[DFT (LDA)] layered hexagonal (held flat) GaN with Sc on 33.3% of the cation sites, clamped to the wurtzite phase's (0001) plane at +3% biaxial strain, one quasi-random Ga32Sc16N48 cell (remark: not checked against measurements): lattice constant a = 3.368 Å, lattice constant c = 4.575 Å
[DFT (LDA)] zb-AlN:Cr with Cr on 33.3% of cation sites, relaxed lattice parameters and positions (zero stress), one Al32Cr16N48 SQS, no configurational averaging (remark: not checked against measurements; an electronic state is unsure): lattice constant a = 4.346 Å